[HSE06] Ca5V2N6 [C2/m]: computed minimum direct band gap = 1.27 eV
[r2SCAN+rVV10] In(OH)2F·H2O [P-1, triclinic]: net magnetic moment μ = 0.0 μB/atom
[r2SCAN+U] Sr2MnUO6 [P2_1/c, monoclinic]: crystal density = 6.57 g/cm3; vs expt.: density = 6.6 g/cm³ (distorted perovskite, from lattice constant, X-ray)
[r2SCAN+U] CoMnFe2O6 [R3, rhombohedral]: net magnetic moment μ = 0.4 μB/atom